First-principles data

We ran r2SCAN+U on double perovskite Lu2CoMnO6 and found that its bulk modulus B is 196 GPa. When rhombohedral Cs2Pd3PtSe6 [#166] (start: r²SCAN, carriers: electrons) is calculated with G0W0@r2SCAN, with spin-orbit coupling where it matters, at 300 K, the conduction-band density of states mass from G₀W₀ is 2.21 m0. We ran r2SCAN+U on rhombohedral AlMoO3 [#160] and found that its volume is 10.5 Å³ per atom. We ran a learned potential, harmonic, on a structure that the potential relaxed and DFT didn't on trigonal TeS2O8 [#147] and found that its minimum optical mode frequency at Γ from a machine-learning force field (MLFF, imaginary modes negative) is -104 1/cm, its maximum phonon frequency at Γ from a machine-learned interatomic potential (no NAC) is 1424 1/cm, its lowest cell-doubling zone-boundary phonon frequency (MLIP, imaginary modes shown as negative) is -155 1/cm, its most negative phonon frequency (MLIP, 0 if no imaginary modes) is -155 1/cm and its phonon ω_max (MLIP) is 1432 1/cm. We ran DFT-r2SCAN on cubic VIrGe [#216] and found that its formation energy per atom is -0.57 eV atom⁻¹. We ran Boltzmann equation in PET-MAD, on a structure that the potential relaxed and DFT didn't on tetragonal palladium oxide (PdO) [#131] (temperature: 300) and found that its ratio of coherences' conductivity κ_C to total lattice thermal conductivity at 300 K (Boltzmann equation, machine-learned force field) is 0.16 %, its MLIP-BTE ratio of four-phonon to total scattering for heat-conducting modes at T = 300 K is 8.6 %, its Λ_50 at 300 K (phonon BTE, MLIP) is 115.4 nm, its lattice contribution to the a-axis thermal conductivity at 300 K (MLFF + BTE) is 70.49 W/(m K), its lattice contribution to the thermal conductivity along b at 300 K (Boltzmann transport, ML interatomic potential) is 70.49 W/(m K) and its MLIP-based BTE lattice thermal conductivity along c at 300 K is 79.65 W/(m K). We ran fully quasi-harmonic phonons in HSE06 (with r2SCAN's k-mesh correction) on B3 zinc oxide and found that its directionally averaged coefficient of linear thermal expansion at 300 K from HSE06 within the full quasiharmonic approximation is 4.6 ppm/K. In experiments on ZnO (hexagonal, P63mc), the linear thermal expansion coefficient is 4 10⁻⁶/K (single crystal, whisker). When the hexagonal TiTa4N6(20-23) surface [#182] is calculated with DFT-r2SCAN, the γ_surf is 2.50 J/m². We ran DFT-PBEsol on trigonal ScZr4B4C3 [#164] and found that its bulk modulus B is 223 GPa. When rhombohedral Cu3Fe4AuO8 [#166] (temperature: 300, grain: 50) is calculated with r2SCAN+U (remark: without scattering by spins), the maximum directional κ_L at 300 K from the r2SCAN+U phonon Boltzmann transport equation is 12.50 W/(m K), the r2SCAN+U BTE mean phonon thermal conductivity at 300 K neglecting phonon-isotope scattering is 9.49 W/(m K), the lattice thermal conductivity along the a axis at 300 K from the Boltzmann transport equation with r2SCAN+U is 7.90 W/(m K), the lattice contribution to the thermal conductivity along b at 300 K (Peierls–Boltzmann equation, r2SCAN with a Hubbard U correction) is 7.90 W/(m K) and the r²SCAN+U Boltzmann transport lattice thermal conductivity κ_lat along [001] at 300 K is 12.50 W/(m K). We ran DFT-r2SCAN on rhombohedral ScAlF6 [#148] (temperature: 300) and found that its c-axis phonon thermal conductivity κ_ph at T = 300 K (Boltzmann transport equation, r²SCAN meta-GGA) is 6.72 W/(m K). When rhombohedral ZnAlAsSe [#160] is calculated with DD-r2SCANH with spin-orbit coupling, the theoretical band gap is 2.69 eV. When tetragonal Cu5Pt4O9 [#121] is calculated with r2SCAN+U, the G is 46 GPa and the E-modulus is 126 GPa. When tetragonal GdYH2O2 [#129] is calculated with DFT-r2SCAN, the formation energy per atom is -2.44 eV atom⁻¹. When orthorhombic PtVF8 [#53] (temperature: 300) is calculated with Boltzmann equation in r2SCAN+U+rVV10, the mean phonon linewidth normalized by frequency (Γ/ω) at T = 300 K in r2SCAN+U with dispersion corrections is 3.6 % and the relative contribution of phonon coherences to the lattice thermal conductivity at 300 K (BTE, r2SCAN+U) is 9.15 %. We ran Boltzmann equation in the hybrid HSE06 on CuAu-I ordered InGaAs2 [P-4m2] (temperature: 300) and found that its HSE06 lattice thermal conductivity κ_lat at 300 K, averaged over x, y and z is 22.2 W/(m K), its lattice contribution to the thermal conductivity at 300 K, minimized over direction (Boltzmann equation, HSE06 hybrid functional) is 19.90 W/(m K), its ratio of κ_L along the most conductive direction to that along the least conductive at 300 K (Boltzmann transport, HSE06) is 1.17, its mode-averaged relative phonon linewidth ⟨Γ/ω⟩ (HSE06 + BTE, 300 K) is 0.78 % and its fractional contribution of the wave-like channel to κ_ph at T = 300 K (BTE, HSE06 force constants) is 0.22 %. Experimentally, In0.5Ga0.5As (alloy, F-43m) has a thermal conductivity of 0.05 W/(cm K) (polycrystal, lattice part, minimum of the alloy series). We ran DFT-r2SCAN on the monoclinic Sr3LaCu2Al2O10(001) surface [#4] and found that its γ_surf is 1.20 J/m². We ran DFT-r2SCAN on hexagonal LiMgTi2TaC2O3 [#186] and found that its net spin moment is 0.00 Bohr magnetons per atom. We ran r2SCAN+rVV10 on trigonal Sr6CaY2O9 [#162] and found that its calculated density is 5.23 g/cm3, its ΔE vs. competing phases is 81 meV per atom, its atomisation energy per atom is 5.75 eV atom⁻¹ and its D(E_F) is 0.18 per eV per atom. We ran DFT-r2SCAN on the (111) surface of CaHgSi [F-43m] (remark: perhaps lowered by a distortion) and found that its γ_surf is 0.61 J/m². We ran DFT-r2SCAN on the trigonal Cd3Te2S(10-10) surface [#157] and found that its VBM depth below vacuum is 5.64 eV. We ran DFT-r2SCAN on the tetragonal TlSr2LaO4(211) surface [#123] (remark: perhaps lowered by a distortion) and found that its γ_surf is 0.21 J/m². We ran DFT-r2SCAN on orthorhombic TiNb [#65] (remark: the magnetic order is undecided) and found that its net spin moment is 0.00 Bohr magnetons per atom. When rhombohedral Mg3H2O2 [#166] is calculated with r2SCAN+rVV10, the theoretical band gap is 5.48 eV. When Cs2ZnTiO4 [P21] is calculated with DFT-r2SCAN, the ε_∞ (r2SCAN) is 3.38. We ran DFT-HSE06 on triclinic Ba3Ga3N5 [#2] and found that its formation energy per atom is -0.53 eV atom⁻¹. When AsO2 [Pnma] is calculated with r2SCAN+rVV10, the lattice thermal conductivity along the a axis at 300 K from the Boltzmann transport equation with r2SCAN is 1.83 W/(m K), the lattice contribution to the thermal conductivity along b at 300 K (Boltzmann transport, r2SCAN meta-GGA) is 4.12 W/(m K), the c-axis phonon thermal conductivity κ_ph at T = 300 K (Boltzmann transport equation, r²SCAN meta-GGA) is 1.97 W/(m K), the κ-weighted median phonon MFP (r2SCAN, BTE, 300 K) is 9.6 nm, the average LTC at 300 K excluding isotope scattering, from r2SCAN Boltzmann transport calculations is 2.65 W/(m K) and the four-phonon scattering rate of heat-carrying phonons normalized to their total rate at 300 K (Boltzmann equation, r2SCAN functional) is 16.5 %. We ran DFT-HSE06 on rhombohedral BC2N [#160] (temperature: 300, grain: 20) and found that its κ_L along c at 300 K (HSE06, phonon BTE) is 1037.01 W/(m K). When the tetragonal Cs2Zn2As2Cl(116) surface [#139] is calculated with DFT-r2SCAN, the electron work function is 3.24 eV. When orthorhombic YWN3 [#33] is calculated with r2SCANh, the volume is 12.0 Å³ per atom. When MgZr7O15 [P-1] (temperature: 300) is calculated with Boltzmann equation in PET-MAD, on a structure that the potential relaxed and DFT didn't, the average phonon thermal conductivity at 300 K from Boltzmann transport with an ML potential is 1.82 W/(m K), the BTE-calculated κ_latt in the direction of easiest heat flow at 300 K (ML interatomic potential) is 2.00 W/(m K), the lattice thermal conductivity along the least conductive direction at 300 K (BTE, machine-learned potential) is 1.62 W/(m K), the lattice thermal conductivity anisotropy ratio κ_max/κ_min at 300 K (BTE, machine-learned potential) is 1.23, the direction-averaged LTC in the isotopically pure limit at 300 K (MLP-based phonon BTE) is 1.82 W/(m K) and the MLIP-BTE average phonon linewidth normalized by frequency at 300 K is 5.93 %. When K2BiVO6 [Pnma] is calculated with DFT-r2SCAN, the net spin moment is 0.00 Bohr magnetons per atom.